DFT-r2SCAN predicts that hexagonal Zr2CSb (space group P6_3/mmc, no. 194) has a lowest ω_opt(Γ) (< 0 if imaginary) of 79.80 cm-1.